DFT results

Pb6S5 [No. 12] (+2% biaxial (001) strain at constant perpendicular cell length) was studied in HISS, where its energy relative to the unstrained cell equals 6.584 meV/atom and its mean in-plane stress, positive in tension equals 1.886 GPa.
Within PET-MAD-S 1.6+D3(BJ) (machine-learned potential), HfO8Si2Ti [No. 21] (-2.25% uniaxial strain parallel to [010]) is found to have an energy relative to the unstrained cell of 3.526 meV/atom and a uniaxial stress, positive in tension of -4.657 GPa.
Within r2SCAN+D4, MgBiO3 [R-3] (-2% biaxial strain in the (10-10) plane) is found to have an energy relative to the unstrained cell of 8.389 meV/atom and a mean in-plane stress, positive in tension of -5.084 GPa.
GeS2 [I-42d] (+2.4% uniaxial strain along [110], other dimensions held) was studied in MACE-MPA-0 (machine-learned potential), where its energy relative to the unstrained cell equals 1.403 meV/atom and its uniaxial stress, positive in tension equals 0.731 GPa.
Within PET-OMAD-S (machine-learned potential), Mg3O5Zn2 [No. 166] (biaxially strained by +0.8% in the (0001) plane) is found to have an energy relative to the unstrained cell of 1.396 meV/atom and a mean in-plane stress, positive in tension of 2.887 GPa.
Within r2SCAN+SOC, AsBaPt2 [No. 122] (-3% uniaxial strain parallel to [110]) is found to have an energy relative to the unstrained cell of 2.873 meV/atom and a uniaxial stress, positive in tension of -1.130 GPa.
Within MACE-MPA-0 (machine-learned potential), BaPtBiO6 [P312] (+1% uniaxial strain along [11-20], other dimensions held) is found to have an energy relative to the unstrained cell of 0.735 meV/atom and a uniaxial stress, positive in tension of 1.361 GPa.
Within DFT-LDA, Ge2S3SeSn2 [No. 8] (biaxially strained by -1% in the (001) plane) is found to have an energy relative to the unstrained cell of 1.257 meV/atom and a mean in-plane stress, positive in tension of -0.950 GPa.
Sb4Se3 [No. 166] (-2% uniaxial strain parallel to [1-100]) was studied in optPBE-vdW, where its energy relative to the unstrained cell equals 2.040 meV/atom and its uniaxial stress, positive in tension equals -1.064 GPa.
Sn3As2SeS5 [P1] (-0.5% biaxial strain in the (010) plane) was studied in GGA-PBEsol, where its energy relative to the unstrained cell equals 0.155 meV/atom and its mean in-plane stress, positive in tension equals -0.201 GPa.
OSn [No. 31] (+0.75% shear, axes [100] and [010]) was studied in rVV10, where its energy relative to the unstrained cell equals 0.015 meV/atom and its shear stress equals 0.036 GPa.
Within HISS+SOC, Hg3SeTe2 [No. 119] (-2.25% uniaxial strain parallel to [100]) is found to have an energy relative to the unstrained cell of 2.767 meV/atom and a uniaxial stress, positive in tension of -1.185 GPa.